DFT results

Formula; Symmetry; Theory; ΔH_f [eV atom⁻¹]
Ti4Rh3Zn; P4/mmm, No. 123; DFT (r2SCAN); -0.6
Ni(HSeO3)2·4H2O; C2/c; r2SCAN+U+rVV10; -1.1
CuInHfS3; Cmcm, No. 63; DFT (r2SCAN); -1.1
Hf5Nb; P-62m; DFT (r2SCAN); 0.1
Ce2TiPdAs2O2; P-4m2; DFT (r2SCAN); -2.2
YMg3Co8; R3m, No. 160; DFT (r2SCAN); 0.0
C8H18N4O4; P21/c, No. 14; r2SCAN+rVV10; -0.1
Mg2P2Se6; R-3, No. 148; r2SCAN+rVV10; -0.7
FeCoPt2; P4/mmm, No. 123; DFT (r2SCAN); -0.3
Au8Sn2Ge; C2/m; DFT (r2SCAN); 0.1
Ag6ZnAl5; C2/m, No. 12; DFT (r2SCAN); 0.0
Rb2Mg3O4; C2/c; DFT (r2SCAN); -2.3
HfGaAl; Cmmm, No. 65; DFT (r2SCAN); -0.5
NdNiB5O10; P21/c, No. 14; r2SCAN+U; -2.7
CuAl2-type Ta2Ni; -; DFT (r2SCAN); -0.3
Mg17RhAl11; Cm; DFT (r2SCAN); -0.1
Sc5Hf; Amm2, No. 38; DFT (r2SCAN); 0.0
Li6MnV3(PO4)6; P1, No. 1; r2SCAN+U; -2.6
Li2GeSeS2; Cmc21, No. 36; DFT (r2SCAN); -1.0
Pt7Ga2Sn; I4/mmm, No. 139; DFT (r2SCAN); -0.5
BaPdGe2; Pmmn, No. 59; DFT (r2SCAN); -0.7
Ba2RhZn3; Fmmm, No. 69; DFT (r2SCAN); -0.3
K8AlSb4; Fd-3m; r2SCAN+rVV10; -0.5
HoSnGe; Cmcm, No. 63; DFT (r2SCAN); -0.7
Mg2Ni7Al12; P-6, No. 174; DFT (r2SCAN); -0.4
GdAg2O4; C2/c, No. 15; DFT (r2SCAN); -1.5
PaUAs4; P4mm, No. 99; DFT (r2SCAN); -1.0
AuICl4; C2/c; r2SCAN+rVV10; -0.4
Sc2ZrAgO; P4/mmm, No. 123; DFT (r2SCAN); -1.3
La3Rh4Ge4; Immm, No. 71; DFT (r2SCAN); -1.0
Ca4SiN4; P-1; DFT (r2SCAN); -1.2
BaSr2Re2O9; R-3m, No. 166; DFT (r2SCAN); -2.5